DFT results

With DD-RSH-CAM, we obtain for the point defect Pt$_{\mathrm{i}}$ in galena (PbS) a shortest Pt–S separation, defect charge 0 of 2.29 Å.